DFT results

We ran GAM on ScGaAl2N4 [Pmm2, No. 25] and found that its lowest zone-centre optic mode frequency (negative when imaginary) is 155.7 cm⁻¹, its mean high-frequency relative permittivity is 5.479 and its direction-averaged n(0) is 2.341.
When omega-phase Zr is calculated with HSE03, the lowest zone-centre optic mode frequency (negative when imaginary) is 103.4 cm⁻¹.
We ran PET-MAD-S 1.6 (machine-learned potential) on SrTiCl6 [R-3m, No. 166] and found that its lowest zone-centre optic mode frequency (negative when imaginary) is -28.77 cm⁻¹.
We ran PBEsol on HfSiCSn [P3m1, No. 156] and found that its lowest zone-centre optic mode frequency (negative when imaginary) is 33.75 cm⁻¹.
When Ba2Sr2P2O [I4/mmm] (+2% biaxial strain in the (001) plane, other dimensions held) is calculated with PBEsol, the lowest zone-centre optic mode frequency (negative when imaginary) is 35.42 cm⁻¹.
When Ag2HgSnS4 [I-42m, No. 121] (ε_[001] = -1%, uniaxial) is calculated with r2SCAN, the lowest zone-centre optic mode frequency (negative when imaginary) is 22.82 cm⁻¹.
When CuGa2AsS2 [I-4m2, No. 119] (ε_[100] = +2%, uniaxial) is calculated with PBEsol, the lowest zone-centre optic mode frequency (negative when imaginary) is 68.79 cm⁻¹.
When Ti2FeB6 [R-3m, No. 166] is calculated with r2SCAN, the lowest zone-centre optic mode frequency (negative when imaginary) is 197.1 cm⁻¹.
We ran PBEsol+D3 on CsRbKP [F-43m, No. 216] and found that its lowest zone-centre optic mode frequency (negative when imaginary) is 72.02 cm⁻¹.
When CuAu-ordered CuInS2 [P-4m2] is calculated with PBEsol, the lowest zone-centre optic mode frequency (negative when imaginary) is 65.37 cm⁻¹.
We ran PET-OMat-S (machine-learned potential) on AgCuCdSiSe4 [I-4, No. 82] and found that its lowest zone-centre optic mode frequency (negative when imaginary) is 36.07 cm⁻¹, its Tr(κL)/3 at 300 K is 0.960 W/m-K, its phonon thermal conductivity perpendicular to the c-axis at 300 K is 1.057 W/m-K, its lattice thermal conductivity κL along c at 300 K is 0.766 W/m-K and its Tr(κL)/3 at 300 K with zero isotopic mass variance is 0.966 W/m-K.
When AlB2P3 [P3m1] (at 4 GPa) is calculated with SOGGA, the lowest zone-centre optic mode frequency (negative when imaginary) is 93.58 cm⁻¹.
We ran PBEsol on Mg5Se2Te3 [I-4m2, No. 119] and found that its lowest zone-centre optic mode frequency (negative when imaginary) is 37.78 cm⁻¹, its mean high-frequency relative permittivity is 5.362, its direction-averaged n(0) is 2.316 and its double refraction (ne − no) is 0.004.
We ran PET-MAD-S 1.6 (machine-learned potential) on Mg3Cd2HgTe6 [P3m1, No. 156] and found that its lowest zone-centre optic mode frequency (negative when imaginary) is 15.78 cm⁻¹.
We ran SevenNet-0 (machine-learned potential) on In3GaP2Sb2 [R3m] (+2.4% biaxial strain in the (0001) plane) and found that its lowest zone-centre optic mode frequency (negative when imaginary) is 31.60 cm⁻¹.
When Pb3Te4 [R-3m, No. 166] is calculated with LDA, the lowest zone-centre optic mode frequency (negative when imaginary) is 17.46 cm⁻¹.